Simulation summary

compound	case	theory	H-F bond distance (bond that forms during the reaction) [angstrom]	Mayer bond order of the H–F bond formed in the reaction
pre-reaction complex of the gas-phase protonolysis WOF4 + HN(CH3)2 → WO(N(CH3)2)F3 + HF	calculated as a singlet	ωB97X-D3(BJ)	2.53	0.00